Calculated properties

We ran r2SCAN on HSE06 geometries on a carbon-on-oxygen substitution next to a nitrogen-on-oxygen substitution in α-Al$_2$O$_3$ in #167 (charge 0, spin 1/2, about C1 symmetry, nucleus: Al with 5 O at 1.84 to 2.01 Å and 1 N at 1.92 Å, 2.81 Å from the atom with the most spin) (remark: the sign means little, as η is near 1) and found that its e²qQ/h of ²⁷Al is 4.37 MHz.